DFT results

monoclinic ZrO2 [P21/c, monoclinic], Nb replacing Zr next to C replacing O (Nb_Zr–C_O), charge 0, spin 1/2, on the O site with 4 Zr at a mean 2.21 Å, about C1 symmetry, nucleus: Zr with 6 O at 2.04 to 2.32 Å and 1 C at 2.27 Å, 2.27 Å from the atom with the most spin
functional: PBEsol on HSE06 geometries
remark: not checked against measurements; this charge is never the stable one
⁹¹Zr nuclear quadrupole coupling constant (NQCC): -26.2 MHz